First-principles data

compound	symmetry	system	method	calculated bandgap [eV]
Hg2MgS3	Cc, #9	ε_[010] = +2.4%, uniaxial	CAM-B3LYP	4.12